Simulation summary

Task: estimate the HSE06 result for a S-for-As substitution (site 1 of 2) in Al8P3As2Sb3 (Cm) (1 in 4).
Answer: computed widest gap near the Fermi level 0.723 eV and computed gap between filled and empty levels 0.000 eV

Q: What does HSEsol give for a 2D form of PtZrSe2Te2 (Cm) (1 layer)?
A: The computed band gap is 0.7 eV.

Q: What does PET-OMat-S (machine-learned potential) give for a Pb-for-Zr substitution in 1T-ZrTe2 (P-3m1) (1 in 9) (remark: doubtful: it includes the strain energy of another functional's geometry)?
A: The substitution energy is 2.8 eV.

Q: What does r2SCAN give for the neutral Nb vacancy in aluminum niobium oxide (AlNbO4) (F-43m) (24-atom cell)?
A: The computed widest gap near the Fermi level is 3.421 eV and the computed gap between filled and empty levels is 0.000 eV.

Q: What does r²SCAN+SOC give for a Cd-for-Ca substitution (12-fold site) in Pd9Ca3B2Ge (P-3) (1 in 9) (remark: doubtful: it includes the strain energy of another functional's geometry)?
A: The substitution energy is 1.1 eV.

Q: What does PBEsol give for the (001) surface plane of Hf-Ti-In compound Hf3TiIn (Cmcm) (6.5 Å film)?
A: The computed band gap is 0.0 eV.

Q: What does r2SCAN give for a Pb-for-Ti substitution (site 2 of 2) in titanium indium selenide (Ti3In2Se6) (C2/m) (1 in 9)?
A: The density of states within about 0.4 eV of the Fermi level is 0.568 states/eV per atom.

Q: What does LDA give for a (100) film of CaRuCuSi2 (about 8 Å thick)?
A: The work function is 4.1 eV.

Q: What does r2SCAN give for the (100) surface plane of Sr-Au-Al compound Sr2Au2Al (Fdd2) (5.4 Å film)?
A: The mean distance to the nearest neighbour is 2.793 Å, the distance between the film's outermost nuclei is 4.720 Å and the shortest distance between two atoms is 2.530 Å.

Task: estimate the vdW-DF3-opt1 result for the Ti-Ru-Al compound Ti4Ru5Al (P4/mmm).
Answer: density of states within about 0.2 eV of the Fermi level 0.278 states/eV per atom

Q: What does r2SCAN give for the neutral Sb vacancy in Cu2AgSbTe4 (I-42m) (40-atom cell, from the pure elements)?
A: The formation energy is 1.8 eV.

Q: What does WC give for a (100) slab of Ba-Au-Sn compound BaAuSn (about 10 Å thick (on the ordered crystal's own axes))?
A: The density of states within about 0.2 eV of the Fermi level is 0.438 states/eV per atom.

Task: estimate the HSE06 result for orthorhombic perovskite FeNaF3(001) (8.1 Å film).
Answer: computed band gap 3.2 eV

Q: What does HSE06 give for a Cu-for-Pt substitution (next to 2 Mo, 6 Ni and 4 Pt) in Mo-Pt-Ni compound MoPt6Ni5 (Cmmm) (1 in 18) (remark: doubtful: the cells may be in different spin or electronic states, so their differences needn't come from the stated change)?
A: The density of states within about 0.4 eV of the Fermi level is 0.354 states/eV per atom, the spin polarisation near the Fermi level is -5.39 %, the net spin moment of the cell is 17.44 μB and the largest spin moment on one atom is 1.367 μB.

Task: estimate the PBEsol result for a Cd-for-Al substitution in chalcopyrite AlLiTe2 (1 in 16).
Answer: computed widest gap near the Fermi level 2.185 eV and computed gap between filled and empty levels 0.000 eV

Task: estimate the HSE06 result for the neutral Cs vacancy (12-fold site) in Cs2TeOF4 (Cmcm) (32-atom cell).
Answer: computed widest gap near the Fermi level 4.910 eV, computed gap between filled and empty levels 1.541 eV, net spin moment of the cell 1 μB and largest spin moment on one atom 0.126 μB